{"formula": "Rb2NaAsCl6", "sg": "Fm-3m", "xc": "HSE06", "calculated smallest direct gap [eV]": 4.16}